Computed values

amorphous oxide of In and Zn in the atomic ratio 1:2, Zn atom (bonded to 4 O; 3.92 Å from the defect) at interstitial H (charge +1; as a hydroxyl; nearest metals In at 2.5 Å, In at 2.5 Å, In at 2.6 Å, In at 2.7 Å and In at 3.5 Å)
functional: LAK on r²SCAN geometries
remark: such values missed their lab check; a learned potential made the glass; includes a lasting rearrangement of the glass
quadrupole coupling C_Q of ⁶⁷Zn: -24.9 MHz

a-In–Ga–Zn–O with cation ratio In:Ga:Zn = 1:1:2, Zn atom (bonded to 4 O; 3.38 Å from the defect) at interstitial H (charge +1; as a hydroxyl; nearest metals Zn at 2.4 Å, Zn at 2.6 Å, Ga at 2.6 Å, In at 2.8 Å and Ga at 2.8 Å)
functional: LAK on r²SCAN geometries
remark: such values missed their lab check; a learned potential made the glass
quadrupole coupling C_Q of ⁶⁷Zn: -7.2 MHz